First-principles data

a single H adatom on monolayer 1T-PtSe2; r2SCAN+rVV10 (remark: not checked against measurements); adsorption energy from the free atom (negative if bound): -1.347 eV
rupture of the silicon–carbon bond of the low-k organosilicate model compound Si(CH3)(OH)2-CH3 by the HF2⁻ anion in an aqueous medium, associative attack at 1 molar etchant, with 3 more water molecules included explicitly; r2SCAN-D4/SMD//B3LYP-D4 (remark: this method missed its lab check); Gibbs energy barrier at 25 °C (largest rise from the reactants or any minimum reached first): 141.9 kJ/mol; log10 of the Eyring rate per bond in s⁻¹ (25 °C, 1 mol/L of etchant): -12.1
layered hexagonal (held flat) GaN with Be on 25% of the cation sites and Sn on 25% of the cation sites, stress-free, one quasi-random Ga24Be12Sn12N48 cell; r2SCAN+rVV10 (remark: the same calculation in HSE06 missed its lab check); calculated band gap (counting any defect levels): 0.5 eV
Si–Si bond scission by HF2⁻ in water for the silicon model cluster Si(OH)3–Si(SiH3)3, associative attack at 1 molar etchant, with 3 more water molecules included explicitly; ωB97M-V/SMD//B3LYP-D4 (remark: this method missed its lab check; the change with temperature is unreliable); Gibbs energy barrier at 80 °C (largest rise from the reactants or any minimum reached first): 52.7 kJ/mol; log10 of the Eyring rate per bond in s⁻¹ (80 °C, 1 mol/L of etchant): 5.1